| crystal | space group | functional | result |
|---|---|---|---|
| Tl2SnO3 | Pnma | r2SCAN | rms displacement along one axis at 298 K (Tl) 0.135 Å; rms displacement along one axis at 298 K (Sn) 0.079 Å; rms displacement along one axis at 298 K (O) 0.097 Å |
| LaSn₂ | Cmmm | r2SCAN | rms displacement along one axis at 298 K (La) 0.090 Å; rms displacement along one axis at 298 K (Sn) 0.116 Å |
| TaMnFeSn | F-43m | r2SCAN | rms displacement along one axis at 298 K (Ta) 0.061 Å; rms displacement along one axis at 298 K (Mn) 0.068 Å; rms displacement along one axis at 298 K (Fe) 0.071 Å; rms displacement along one axis at 298 K (Sn) 0.066 Å |
| WN₂ | Fd3̄m | r2SCAN | rms displacement along one axis at 298 K (W) 0.086 Å; rms displacement along one axis at 298 K (N) 0.142 Å |
| YScN₂ | R3̄m | r2SCAN | rms displacement along one axis at 298 K (Y) 0.055 Å; rms displacement along one axis at 298 K (Sc) 0.064 Å; rms displacement along one axis at 298 K (N) 0.067 Å |
| LiBeBO₃ | P1̄ | r2SCAN | rms displacement along one axis at 298 K (Li) 0.103 Å; rms displacement along one axis at 298 K (Be) 0.080 Å; rms displacement along one axis at 298 K (B) 0.071 Å; rms displacement along one axis at 298 K (O) 0.082 Å |
| BiVO(PO4) | P-1 | r2SCAN+U | rms displacement along one axis at 298 K (Bi) 0.080 Å; rms displacement along one axis at 298 K (V) 0.074 Å; rms displacement along one axis at 298 K (P) 0.071 Å; rms displacement along one axis at 298 K (O) 0.091 Å |
| Cs₂NaMnF₆ | I4/mmm | r2SCAN+U | rms displacement along one axis at 298 K (Cs) 0.113 Å; rms displacement along one axis at 298 K (Na) 0.134 Å; rms displacement along one axis at 298 K (Mn) 0.093 Å; rms displacement along one axis at 298 K (F) 0.123 Å |